{"compound": "clean TiN(100) surface", "system": "one impact of a neutral 5 eV H atom, polar angle 0°, impact parameter 1.08 Å relative to the outermost N and 1.12 Å relative to Ti 0.2 Å below the top, 0 K, depth referenced to the highest host atom (negative above)", "method": "r2SCAN molecular dynamics", "remark": "the total energy wasn't well conserved; one trajectory, not a mean; leaves out the loss to the electrons, which may be larger", "potential energy change at 71.2 fs [eV]": 0.46}
{"compound": "Br-Si(100)(2×1) with one Si-Br bond on each dimer atom", "system": "one impact of a neutral 25 eV Br atom, perpendicular incidence, target point 0.1 Å from the highest Si, line 0.77 Å from Br lying 2.1 Å above the top and 0.10 Å from Si lying at the top, substrate at 0 K, depth zero at the host's highest atom and negative above it", "method": "r2SCAN molecular dynamics", "remark": "one trajectory, not a mean", "potential energy change at 1.2 fs [eV]": -0.22, "potential energy change at 9.2 fs [eV]": -0.26, "potential energy change at 17.3 fs [eV]": -0.25, "potential energy change at 25.4 fs [eV]": 0.89, "potential energy change at 34.2 fs [eV]": 8.29, "potential energy change at 37.3 fs [eV]": 10.20}